DFT results

monoclinic HfO2 (space group P21/c), Si on Hf's site next to Zr on Hf's site, charge -1, spin 1/2, about C1 symmetry, nucleus: O with 1 Si at 1.70 Å, 1 Hf at 2.12 Å and 1 Zr at 2.14 Å, 1.7 Å from the atom with the most spin by PBEsol on HSE06 geometries -> Fermi contact hyperfine coupling a_iso of ¹⁷O -29.0 MHz, A_dip(¹⁷O) (A∥ = A_iso + 2A_dip) -7.17 MHz, ¹⁷O quadrupole coupling constant 2.20 MHz, local spin population from Voronoi analysis 0.045 electrons